ordered W0.5Mo0.5N (P3m1, #156) was studied in PET-MAD-S 1.6 (machine-learned potential), where its G_VRH equals 65.13 GPa, its VRH-averaged elastic modulus E equals 179.3 GPa, its elastic stiffness c11 equals 311.9 GPa, its elastic stiffness c12 equals 124.5 GPa, its elastic stiffness c13 equals 258.8 GPa and its elastic stiffness c33 equals 544.0 GPa.
Within PET-OMat-S (machine-learned potential), Ca2PdCd intermetallic (Amm2, #38) is found to have a G_VRH of 15.75 GPa, a VRH-averaged elastic modulus E of 41.19 GPa, a Poisson's ratio (Hill) of 0.308, an aggregate compressional wave velocity V_P of 3.514 km/s, a polycrystalline transverse sound velocity of 1.852 km/s and a θ_D from elastic constants of 205.4 K.
the scandium aluminum nitride Sc2AlN3 (P2/m, #10) was studied in PBE, where its G_VRH equals 153.7 GPa, its VRH-averaged elastic modulus E equals 369.4 GPa and its Poisson's ratio (Hill) equals 0.201.
ordered Zn0.5Cd0.5In2S4 (F-43m, #216) was studied in MACE-MPA-0 (machine-learned potential), where its G_VRH equals 24.15 GPa, its VRH-averaged elastic modulus E equals 64.71 GPa, its highest zone-center phonon frequency of the computed cell equals 349.7 cm-1, its energy relative to the composition-weighted average of ZnIn2S4 and CdIn2S4 in their Fd-3m forms equals 5.286 meV atom⁻¹, its Poisson's ratio (Hill) equals 0.340 and its aggregate compressional wave velocity V_P equals 4.629 km/s.